First-principles data

rev-vdW-DF2 run on IrKS₂ in #160, Sb at the S position (site 1 of 2), 1 out of 14 finished: energy of substitution = 2.65 eV
r2SCAN+rVV10 run on Pd₃Zr₂Te₁₀ in #2, neutral Zr monovacancy, 30-site supercell, all Δμ = 0 relative to the elemental phases (remark: doubtful: it includes the strain energy of another functional's geometry) finished: E_form = 4.06 eV